According to r2SCAN with semicore states, an O atom (bonded to 1 Ga and 2 Zn at 1.78 to 1.92 Å) in a-InGaZnO4 obtained at a quenching rate of 270 K ps⁻¹ (quenched structure 1, no defects) (remark: such values missed their lab check; a learned potential made the glass) has a ¹⁷O C_Q of -4.96 MHz.